compound & symmetry & case & method & remark & result & experiment \\
\hline
CdSnSiO5 & C2/c & neutral Si vacancy, 48-atom cell & DFT (r2SCAN) & doubtful & calculated largest gap near E$_{F}$ 1.505 eV & - \\
Ag$_{2}$Pt$_{5}$Mg(100) slab & I4/mmm & 5.9 Å film & DFT (r2SCAN) & - & specific surface energy 1.75 J/m² & - \\
TiBaO$_{3}$(001) slab & C2/m & 12.1 Å film & GAM & - & electron affinity χ 2.44 eV & TiBaO3 (phase not stated): electron affinity 3.82 eV (conduction band minimum relative to vacuum) \\
Ag$_{2}$Sc$_{2}$C(11$\bar{2}$0) slab & R$\bar{3}$m & 9.7 Å film & DFT (LDA) & - & calculated E$_{gap}$ 0.00 eV & - \\